Interstitial Ni in wurtzite AlN (P63mc) (charge +1, 1 unpaired electron) was studied in r²SCAN, where its separation between the nickel atom and each of its 2 nearest nitrogen atoms equals 1.97 Å, its force constant k of the Ni–N stretch (2 nearest N atoms) equals 8.7 eV/Å², its distance between Ni and its 3rd closest N neighbor equals 1.99 Å, its spring constant for stretching between nickel and the 3rd closest nitrogen atom equals 8.5 eV/Å², its separation between the nickel atom and each of its 3 nearest aluminum atoms equals 2.28 Å and its force constant k of the Ni–Al stretch (3 nearest Al atoms) equals 7.2 eV/Å².